1. non-crystalline Zr-doped HfO2 (16 cation % Zr): r²SCAN+rVV10 (remark: a learned potential made the glass) harmonic c_V at 100 K 0.120 J g⁻¹ K⁻¹, harmonic c_V at 150 K 0.180 J g⁻¹ K⁻¹, harmonic c_V at 200 K 0.227 J g⁻¹ K⁻¹, harmonic c_V at 250 K 0.263 J g⁻¹ K⁻¹, harmonic c_V at 300 K 0.289 J g⁻¹ K⁻¹, harmonic c_V at 400 K 0.322 J g⁻¹ K⁻¹
2. amorphous Si49Se51: r²SCAN+rVV10 (remark: a learned potential made the glass) harmonic c_V at 100 K 0.233 J g⁻¹ K⁻¹, harmonic c_V at 150 K 0.303 J g⁻¹ K⁻¹, harmonic c_V at 200 K 0.350 J g⁻¹ K⁻¹, harmonic c_V at 250 K 0.381 J g⁻¹ K⁻¹, harmonic c_V at 300 K 0.402 J g⁻¹ K⁻¹, harmonic c_V at 400 K 0.425 J g⁻¹ K⁻¹
3. amorphous Sb39S34Se27: r²SCAN+rVV10 (remark: a learned potential made the glass) harmonic c_V at 100 K 0.214 J g⁻¹ K⁻¹, harmonic c_V at 150 K 0.256 J g⁻¹ K⁻¹, harmonic c_V at 200 K 0.277 J g⁻¹ K⁻¹, harmonic c_V at 250 K 0.289 J g⁻¹ K⁻¹, harmonic c_V at 300 K 0.296 J g⁻¹ K⁻¹, harmonic c_V at 400 K 0.303 J g⁻¹ K⁻¹
4. non-crystalline Hf0.54Ta0.25La0.21Ox: r²SCAN+rVV10 (remark: a learned potential made the glass) harmonic c_V at 100 K 0.127 J g⁻¹ K⁻¹, harmonic c_V at 150 K 0.184 J g⁻¹ K⁻¹, harmonic c_V at 200 K 0.228 J g⁻¹ K⁻¹, harmonic c_V at 250 K 0.260 J g⁻¹ K⁻¹, harmonic c_V at 300 K 0.284 J g⁻¹ K⁻¹, harmonic c_V at 400 K 0.315 J g⁻¹ K⁻¹
5. non-crystalline Ga0.43Sn0.26In0.25W0.06Ox: r²SCAN+rVV10 (remark: a learned potential made the glass) harmonic c_V at 100 K 0.171 J g⁻¹ K⁻¹, harmonic c_V at 150 K 0.252 J g⁻¹ K⁻¹, harmonic c_V at 200 K 0.315 J g⁻¹ K⁻¹, harmonic c_V at 250 K 0.363 J g⁻¹ K⁻¹, harmonic c_V at 300 K 0.398 J g⁻¹ K⁻¹, harmonic c_V at 400 K 0.444 J g⁻¹ K⁻¹
6. a-Co–B (79 at.% Co and 21 at.% B): DFT-r2SCAN (remark: a learned potential made the glass) harmonic c_V at 500 K 0.481 J g⁻¹ K⁻¹, harmonic c_V at 600 K 0.490 J g⁻¹ K⁻¹
7. non-crystalline Hf0.56Si0.26La0.18Ox: r²SCAN+rVV10 (remark: a learned potential made the glass) harmonic c_V at 500 K 0.388 J g⁻¹ K⁻¹, harmonic c_V at 600 K 0.403 J g⁻¹ K⁻¹
8. non-crystalline Al0.58Si0.35Ba0.07Ox: r²SCAN+rVV10 (remark: a learned potential made the glass) harmonic c_V at 100 K 0.235 J g⁻¹ K⁻¹, harmonic c_V at 150 K 0.376 J g⁻¹ K⁻¹, harmonic c_V at 200 K 0.498 J g⁻¹ K⁻¹, harmonic c_V at 250 K 0.599 J g⁻¹ K⁻¹, harmonic c_V at 300 K 0.681 J g⁻¹ K⁻¹, harmonic c_V at 400 K 0.799 J g⁻¹ K⁻¹
9. non-crystalline Y-Hf-Zr-O-N (cation ratio Y:Hf:Zr = 39:31:30, N/(N+O) = 0.29): r²SCAN+rVV10 (remark: a learned potential made the glass) harmonic c_V at 500 K 0.410 J g⁻¹ K⁻¹, harmonic c_V at 600 K 0.422 J g⁻¹ K⁻¹
10. a-Fe–Co–B (72 at.% Fe, 18 at.% Co and 10 at.% B): DFT-r2SCAN (remark: a learned potential made the glass) harmonic c_V at 100 K 0.237 J g⁻¹ K⁻¹, harmonic c_V at 150 K 0.329 J g⁻¹ K⁻¹, harmonic c_V at 200 K 0.380 J g⁻¹ K⁻¹, harmonic c_V at 250 K 0.409 J g⁻¹ K⁻¹, harmonic c_V at 300 K 0.428 J g⁻¹ K⁻¹, harmonic c_V at 400 K 0.449 J g⁻¹ K⁻¹
11. non-crystalline In–Ge–Se (14 at.% In, 40 at.% Ge and 46 at.% Se): r²SCAN+rVV10 (remark: a learned potential made the glass) harmonic c_V at 100 K 0.219 J g⁻¹ K⁻¹, harmonic c_V at 150 K 0.259 J g⁻¹ K⁻¹, harmonic c_V at 200 K 0.278 J g⁻¹ K⁻¹, harmonic c_V at 250 K 0.287 J g⁻¹ K⁻¹, harmonic c_V at 300 K 0.293 J g⁻¹ K⁻¹, harmonic c_V at 400 K 0.298 J g⁻¹ K⁻¹
12. non-crystalline Si-Ba-O-N (cation ratio Si:Ba = 93:7, N/(N+O) = 0.77): r²SCAN+rVV10 (remark: a learned potential made the glass) harmonic c_V at 100 K 0.173 J g⁻¹ K⁻¹, harmonic c_V at 150 K 0.302 J g⁻¹ K⁻¹, harmonic c_V at 200 K 0.420 J g⁻¹ K⁻¹, harmonic c_V at 250 K 0.523 J g⁻¹ K⁻¹, harmonic c_V at 300 K 0.610 J g⁻¹ K⁻¹, harmonic c_V at 400 K 0.742 J g⁻¹ K⁻¹
13. non-crystalline Al0.75P0.25Ox: r²SCAN+rVV10 (remark: a learned potential made the glass) harmonic c_V at 100 K 0.241 J g⁻¹ K⁻¹, harmonic c_V at 150 K 0.403 J g⁻¹ K⁻¹, harmonic c_V at 200 K 0.546 J g⁻¹ K⁻¹, harmonic c_V at 250 K 0.664 J g⁻¹ K⁻¹, harmonic c_V at 300 K 0.760 J g⁻¹ K⁻¹, harmonic c_V at 400 K 0.899 J g⁻¹ K⁻¹
14. non-crystalline TaHfOx (Ta:Hf = 84:16): r²SCAN+rVV10 (remark: a learned potential made the glass) harmonic c_V at 500 K 0.342 J g⁻¹ K⁻¹, harmonic c_V at 600 K 0.355 J g⁻¹ K⁻¹
15. non-crystalline Zn-Sn-O (cation ratio Zn:Sn = 80:20): r²SCAN+rVV10 (remark: a learned potential made the glass) harmonic c_V at 100 K 0.215 J g⁻¹ K⁻¹, harmonic c_V at 150 K 0.305 J g⁻¹ K⁻¹, harmonic c_V at 200 K 0.373 J g⁻¹ K⁻¹, harmonic c_V at 250 K 0.423 J g⁻¹ K⁻¹, harmonic c_V at 300 K 0.458 J g⁻¹ K⁻¹, harmonic c_V at 400 K 0.501 J g⁻¹ K⁻¹
16. non-crystalline silicon-carbon (56 at.% Si and 44 at.% C, density 2.342 g/cm³): r²SCAN+rVV10 (remark: a learned potential made the glass) harmonic c_V at 100 K 0.203 J g⁻¹ K⁻¹, harmonic c_V at 150 K 0.381 J g⁻¹ K⁻¹, harmonic c_V at 200 K 0.538 J g⁻¹ K⁻¹, harmonic c_V at 250 K 0.667 J g⁻¹ K⁻¹, harmonic c_V at 300 K 0.768 J g⁻¹ K⁻¹, harmonic c_V at 400 K 0.907 J g⁻¹ K⁻¹